| Formula | Symmetry | Theory | Remark | Result |
|---|---|---|---|---|
| ZnRh2O4(111) with an Au(111) overlayer | - | r2SCAN+rVV10 | - | shortest interfacial contact distance 2.46 Å; potential step due to the interface dipole 0.828 eV |
| Y2O3(110) with a Dy2O3(110) overlayer | - | r2SCAN+rVV10 | - | ideal work of separation (W_sep) 3.09 J/m2; shortest interfacial contact distance 2.24 Å; potential step due to the interface dipole -0.103 eV |
| SrIn2P2(0001) with a MgI2(0001) overlayer, coincidence cell 2 | - | r2SCAN+rVV10 | - | ideal work of separation (W_sep) 0.247 J/m2; shortest interfacial contact distance 3.75 Å; potential step due to the interface dipole -0.677 eV |
| LaCuO2(01-12) with a LaOCl(001) overlayer | - | r2SCAN+rVV10 with HSE06 band edges | - | valence band discontinuity ΔEv (positive if higher in the film) -2.41 eV; conduction band discontinuity ΔEc (positive if higher in the film) -0.621 eV |
| TaIr3(110) with a NbIr3(110) overlayer, coincidence cell 2 | - | r2SCAN+rVV10 | - | ideal work of separation (W_sep) 7.71 J/m2; shortest interfacial contact distance 2.74 Å; contact potential difference 0.548 eV |
| Ti5Ge3/AlGaAs2(001) | - | r2SCAN meta-GGA | - | specific interfacial energy 0.453 J/m2 |
| Cs2PtC2(10-10) with a rhombohedral BaTiO3(11-20) overlayer | - | r2SCAN+rVV10 with HSE06 band edges | - | valence band discontinuity ΔEv (positive if higher in the film) -3.51 eV; conduction band discontinuity ΔEc (positive if higher in the film) -1.36 eV |
| ZnNi3Ta2 | P6_3/mmc | r2SCAN meta-GGA | the magnetic order is undecided | magnetic moment per atom 0.29 μB/atom |